{"compound": "Ir(111) (clean surface)", "system": "ordered monolayer of the phosphonic acid C6H7O3P (R-PO(OH)2 → RPO3H* + ½ H2, R = phenyl), Γ = 3.93 molecules nm⁻², 2/cell", "method": "BEEF-vdW on rev-vdW-DF2 geometries", "remark": "not checked against measurements; a thicker slab probably binds a little more strongly", "energy of reaction per attached molecule starting from the unfunctionalised substrate and the gas (negative if downhill) [eV]": -1.14}
{"compound": "monoclinic ZrO2", "space_group": "P21/c", "system": "C on O's site next to Mg on Zr's site, charge -2, on the O site with 3 Zr at 2.05 to 2.16 Å, atom: C with 1 O at 1.54 Å and 3 Zr at 2.17 to 2.34 Å, part of the defect", "method": "r²SCAN ΔSCF", "remark": "such values missed their lab check; less sure, as charge may have moved towards the hole", "C 1s core-level binding energy shift relative to interstitial C in charge state +4 [eV]": -9.96, "C 1s XPS shift due to final-state effects (referenced to interstitial carbon in the +4 charge state) [eV]": -1.47}